When triclinic BaAg2ZnF8 (P-1, triclinic) is calculated with r2SCAN, the electron mass (at 20° from the normal to the ac plane) is 9.1 m_e and the electron mass (at 16° from [11−1]) is 18 m_e.
We ran r²SCAN+U on triclinic Mg2FeTeO6 (P1, triclinic) and found that its electron mass (at 7° from [011]) is 0.42 m_e, its electron mass (at 15° from [11−1]) is 0.45 m_e and its electron mass (at 22° from the normal to the bc plane) is 0.47 m_e.
When BaCu(SeO3)2 (Pmn21) is calculated with r2SCAN, the electron mass (along a) is 1.7 m_e and the electron mass (along c) is 3.6 m_e.
When monoclinic NiSe3O9 (Cc, monoclinic) is calculated with r²SCAN+U, the electron mass (at 9° from c) is 3.5 m_e, the electron mass (along b) is 3.6 m_e and the electron mass (at 9° from the normal to the bc plane) is 12 m_e.